Compound	System	Functional	Mean length of the stretching bonds [Å]	Cartesian force constant between the bond's two atoms (along the bond) [eV/Å²]	Hydrogen-bond length from H to O [Å]
α-cristobalite SiO₂(101) surface with 4.9 single silanol groups per nm²	band of the O-H stretch of weakly hydrogen-bonded OH bonded to Si (the lower in wavenumber of 2 such; one mode per cell) at the reacting site before the step O-H* + SiH2I2 → O-SiH2I* + HI, cell area 1.6 nm²	r²SCAN+rVV10	0.968	47.1	2.30